{"formula": "bare (111)-oriented iridium surface", "case": "Cl atom (bonded to 3 Ir of the surface; one of 2 alike) of reacted SOCl2 (split into OS (on Ir) and 2 × Cl (on Ir)), surface coverage 0.98 nm⁻²", "xc": "RPBE ΔSCF on r²SCAN+rVV10 geometries", "remark": "other products may be lower", "core-level Cl 2p3/2 binding energy (from the Fermi level, calibrated to one measured line) [eV]": 198.78}